Simulation summary

Mg on the Ti site (Mg_Ti) in tetragonal strontium titanium trioxide (charge -1, spin 1/2, about C1 symmetry, nucleus: Sr with 12 O at 2.61 to 2.92 Å, 2.61 Å from the atom with the most spin) was studied in PBEsol on HSE06 geometries (remark: this charge is never the stable one; some of the distortion may be the host's own; the isotropic part lacks core polarization), where its strontium-87 Fermi-contact hyperfine coupling equals 2.73 MHz and its dipolar hyperfine coupling constant T of ⁸⁷Sr (A∥ = a_iso + 2T) equals -0.24 MHz.